{"compound": "ordered ZnS0.25Te0.75", "space_group": "P3m1, no. 156", "method": "r²SCAN", "formation energy [eV/atom]": -0.61}
{"compound": "MgCdZnSeS2", "space_group": "C2, no. 5", "method": "r2SCAN-L", "remark": "doubtful: it includes the strain energy of another functional's geometry", "formation energy [eV/atom]": -1.05}
{"compound": "ZnWN2", "space_group": "P63/mmc, no. 194", "system": "under biaxial strain of -1.5% in the (10-10) plane", "method": "r²SCAN", "calculated smallest direct gap [eV]": 1.863}
{"compound": "ordered K0.5Li0.5BeSb", "space_group": "P-3m1, no. 164", "method": "mBEEF", "volume [Å³/atom]": 22.0}
{"compound": "LiZrAsO5", "space_group": "C2/c, no. 15", "method": "SevenNet-0 (machine-learned potential)", "volume [Å³/atom]": 14.0}
{"compound": "Sc2ZrIn", "space_group": "P4/mmm, no. 123", "system": "under biaxial strain of +1% in the (001) plane", "method": "r²SCAN", "lowest optical phonon at the zone centre (negative if imaginary) [cm⁻¹]": 111.2}
{"compound": "ordered Sc0.5In0.5N", "space_group": "P-4m2, no. 115", "system": "under uniaxial strain of -0.75% in the [001] direction", "method": "sX-LDA", "calculated smallest direct gap [eV]": 2.487}
{"compound": "SnSi3", "space_group": "P-4m2", "system": "+3% uniaxial strain along [100], other dimensions held", "method": "GW (G0W0@r2SCAN)", "calculated band gap [eV]": 0.76}